Computed values

Compound, Case, Method, Remark, ΔEr for forming the adsorbed products from the non-interacting reactants [eV], Reaction energy from the separated reactants to the separated products [eV]
amorphous HfO2 with 6.7×10¹⁴ OH/cm², "reaction O-H* + HfCp(OMe)3 → O-Hf(C5H5)(OMe)2* + MeOH (HfCp(OMe)3 = (cyclopentadienyl)trimethoxohafnium) at a full inhibitor layer of aniline (bound by aniline + OH* → C6H6N* + H2O; 4.2 per nm²), less one molecule per cell,, 1.19 nm² cell", rev-vdW-DF2//r2SCAN+rVV10, not checked against measurements; one patch of a glass that a learned potential made, -0.89, -0.46